First-principles data

Q: What does PBEsol on rescaled r²SCAN geometries give for interstitial N paired with interstitial O in Mo (No. 229) (108-site supercell, 2.86 Å apart, sharing 1 host neighbour, N beside 6 Mo, O beside 5 Mo) (remark: not checked against measurements; the interaction reaches far, so further shells and periodic images may matter)?
A: The E_bind (> 0 attractive, < 0 repulsive) is 0.437 eV.

Q: What does transition-state theory with Eckart tunneling on ωB97M-V//ωB97X-D3(BJ) give for the gas-phase reaction H2O + cyclo[OSiH2OSiH2] → HOSiH2OSiH2OH (second reactant: a molecular model of a siloxane ring of two Si; surface modeled: silica) (remark: not checked against measurements)?
A: The log₁₀ reaction probability per collision (100 °C, high-pressure limit) is -10.3, the log₁₀ reaction probability per collision (200 °C, high-pressure limit) is -8.9, the log₁₀ reaction probability per collision (300 °C, high-pressure limit) is -8.0 and the log₁₀ reaction probability per collision (400 °C, high-pressure limit) is -7.4.

Task: estimate the r²SCAN-D4//PBE0-D3(BJ) result for the gas-phase reaction InH2(vinyl) → InH3 + C2H2 (remark: not checked against measurements).
Answer: reaction enthalpy ΔH_r at T = 298 K 167.7 kJ/mol

Task: estimate the LAK ΔSCF on r²SCAN geometries result for an O atom (neighbours Ga at 1.82 Å (which has 4 O), Ga at 1.91 Å (4 O), Ga at 1.92 Å (4 O); 1.84 Å from the defect) at an O vacancy (charge +2; the missing O was bonded to 1 In and 2 Ga; nearest metals Ga at 1.9 Å, Ga at 2.2 Å, In at 2.7 Å, Ga at 3.2 Å and Zn at 3.5 Å) in a-InGaZnO4 (low density, 5.24 g/cc) (remark: not checked against measurements; a learned potential made the glass; without the cell's charged background, about 0.2 eV higher per unit of positive charge).
Answer: O 1s BE shift vs. mean O BE of the defect-free film 1.11 eV

Task: estimate the HSE06 at r²SCAN's lattice result for a N-on-Si antisite defect (N_Si) in beta-Si3N4 (No. 176) (charge +1, Cs symmetry, local vibrational mode: the only one, mostly of atoms other than the defect's N, in a phonon gap) (remark: its lab check passed, but had no case like this).
Answer: harmonic vibrational frequency 843 cm^-1

Q: What does r²SCAN on HSE06 geometries give for the vacancy-Mg pair (v_O–Mg_Al) in α-Al2O3 (charge 0, spin 1/2, about C1 symmetry, nucleus: O with 4 Al at 1.88 to 1.96 Å, 4.2 Å from the atom with the most spin) (remark: in a test radical the isotropic part was over 25% off the all-electron value)?
A: The ¹⁷O hyperfine coupling (A_xx + A_yy + A_zz)/3 is -30.4 MHz and the b(¹⁷O) in A∥ = a + 2b is -5.33 MHz.

Q: What does r2SCAN give for cleavage fracture on (111) planes in CaF2 (No. 225) (fluorite-type structure, cut between atomic planes 1.57 Å apart, with F outermost on both sides) (remark: on a k-mesh that may miss the band edges)?
A: The computed band-gap energy at an unrelaxed cleavage opening of 1.05 Å is 7.47 eV, the computed band-gap energy at an unrelaxed cleavage opening of 1.4 Å is 7.31 eV, the computed band-gap energy at an unrelaxed cleavage opening of 1.9 Å is 7.18 eV, the computed band-gap energy at an unrelaxed cleavage opening of 2.6 Å is 7.16 eV and the computed band-gap energy at an unrelaxed cleavage opening of 3.6 Å is 7.25 eV.

Q: What does LC-ωPBE-D3(BJ)/SMD//B3LYP-D4 give for aqueous-phase scission of the yttrium–oxygen bond in Y(OH)F(H2O)-OY(OH)2(H2O) (a molecular model for Y2O3) by HF (3 further explicit waters, etchant at 1 mol/L, a path on which the metal first binds the new group) (remark: this method missed its lab check; includes the metal's uptake of water; the metal may hold too few waters; forms with a further bridge, which can be much lower, were left out)?
A: The Gibbs free energy of association of the separated reactants into the reactant complex at 25 °C is -99.6 kJ/mol, the Gibbs energy of activation Δ‡G for TS1 measured from the isolated reactants (formation of the Y-F bond, 25 °C) is -62.8 kJ/mol, the G(first intermediate) − G(separated reactants) at 25 °C (intermediate with the bond intact and a new non-water group on the metal) is -120.2 kJ/mol, the relative Gibbs energy ΔG of INT2 (bond uncleaved, incoming non-water group bound to the metal, 25 °C, separated reactants as zero) is -80.1 kJ/mol, the ΔG‡ for Y-O bond cleavage via TS3 measured from the separated reactants at 25 °C is -79.0 kJ/mol and the Gibbs free energy of the product complex relative to the separated reactants at 25 °C is -89.3 kJ/mol.

Q: What does r2SCAN give for a vacancy of Hf next to interstitial H in HfO2 (Pca21) (charge -3, C1 symmetry, local vibrational mode: the highest of 2, mainly a stretch of O-H)?
A: The KE(defect H)/KE(mode) is 0.94 and the fraction of the mode's kinetic energy on one O atom 0.97 Å from the defect H atom is 0.06.

Q: What does B2GP-PLYP-D3(BJ)//ωB97X-D3(BJ) give for the electron-attachment-induced cleavage of vapor-phase GaCl(NH2) into neutral Ga(NH2) and the atomic chlorine anion (remark: not checked against measurements)?
A: The minimum energy thermochemically required for the reaction at 0 K is -1.08 eV.

Q: What does scalar-relativistic r²SCAN give for an isolated pair of neutral Te and Xe atoms (lowest electronic state found)?
A: The E(HOMO) at a distance of 3.75 Å is -5.41 eV.

Q: What does rev-vdW-DF2 with spin-orbit coupling give for a 4-layer stack of H-MoTe2 in AbA CaC AbA BcB stacking (sites lettered from the bottom, anions in capitals) (remark: not checked against measurements)?
A: The VBM energy at K with the top-side vacuum level set to zero is -4.956 eV, the share of the VBM partial charge density in layer 1 from the bottom is 0.00 %, the share of the VBM partial charge density in layer 2 from the bottom is 0.00 %, the share of the VBM partial charge density in layer 3 from the bottom is 2 %, the share of the VBM partial charge density in layer 4 from the bottom is 98 % and the conduction-band minimum (CBM) located 0.60 of the way from Γ to K, measured from the upper-surface vacuum level is -4.207 eV.

Task: estimate the rev-vdW-DF2 result for the dissociation of adsorbed Al(CH3)3 into adsorbed Al(CH3)2 and CH3 on the Al-terminated RuAl(100) surface.
Answer: transition-state Al–C bond length for the bond being broken 3.68 Å, imaginary frequency of the transition state (magnitude, rigid slab) 222 cm^-1, net adsorbate charge at the transition state from Bader analysis -0.44 e and ZPE difference between transition state and initial state -0.06 eV

Task: estimate the rev-vdW-DF2 result for one Zn atom filling a single Ti vacancy 1.3 Å beneath the Al-terminated (110) facet of Al3Ti (Zn relaxes off the site) (remark: this method missed its lab check on pure metals).
Answer: substitution energy E_sub (Zn on the Ti site, elemental solid reference states) 1.58 eV and impurity segregation energy, E(this site) − E(same site type 4.0 Å deep) -0.13 eV

Task: estimate the a collision-limit estimate on ωB97M(2)//PBE0-D3(BJ) result for the gas-phase reaction InMe2(OH) → InMe2 + OH (remark: not checked against measurements).
Answer: log10(k∞,max/s⁻¹) at 200 °C -25.9, log10(k∞,max/s⁻¹) at 300 °C -18.3 and log10(k∞,max/s⁻¹) at 400 °C -12.9

Q: What does DD-PBE0 on r²SCAN geometries give for an added Y atom in a-SiCN:H (H content 39 at.%) (charge +2, Fermi level at mid-gap, mean over cells' lowest sites) (remark: not checked against measurements; the glass is a bond-switching model; charge or spin leaves the guest in some cells; the glass settled further in some cells)?
A: The solution energy relative to an isolated Y atom is -2.73 eV.